Computed values

Ni$_3$Ga$_2$Al intermetallic (Cmmm), (010) facet by PET-MAD -> non-dissociative CO$_2$ adsorption energy for structures optimised and evaluated with a machine-learning interatomic potential -0.18 eV
Co3In6Te (I4/mmm), (310) surface by PET-MAD -> non-dissociative CO$_2$ adsorption energy for structures optimised and evaluated with a machine-learning interatomic potential -0.32 eV